Simulation summary

crystal; system; functional; remark; result
HiPr-amd adsorbed on Ni/Si-terminated NiSi(111); HiPr-amd: N,N'-diisopropylacetamidine; rev-vdW-DF2; -; "ZPE change on adsorption 0.05 eV; q_ads (Bader) -1.37 e; work function change upon adsorption at one adsorbate per 1.54 nm² -1.00 eV; wavenumber of the stiffest harmonic adsorbate mode 3079 cm^-1"
bare TiN(100) slab; "(benzene)(1,3-cyclohexadiene)ruthenium adsorbed on a full inhibitor layer of butanethiol (bound by BuSH → C4H9S* + ½ H2; 5.6 per nm²), surface cell area 1.78 nm², p = 10 Pa"; transition-state theory on optB88-vdW//r2SCAN+rVV10; "not checked against measurements; its electronic state is in doubt; the reference layer relaxed to a lower form; with estimated vibrations"; lg θ_eq for molecular adsorption at 250 °C, with no reactions considered -9.0
a-Al2O3 with an OH site density of 7.2 sites/nm²; "reaction Mo(CO)6 → Mo(CO)5* + CO at a full inhibitor layer of pivalic acid (bound by tBuCOOH + OH* → C5H9O2* + H2O; 3.6 per nm²), less one molecule per cell,, surface cell area 1.11 nm², p = 10 Pa"; transition-state theory on ωB97M-V//r2SCAN+rVV10; "not checked against measurements; one patch of a glass that a learned potential made; the slab has a lower form; with estimated vibrations"; common logarithm of the forward reaction rate coefficient (per second, from the adsorbed state) at 250 °C -4.2
the reaction Al(C2H5)2* + CuCl* → Al(C2H5)2Cl* + Cu* on Al-terminated θ-CuAl2(001); -; optB88-vdW//rev-vdW-DF2; "this method puts whole depositions too far uphill; the surface itself rearranges"; reaction energy at infinite separation of the adsorbed species -0.43 eV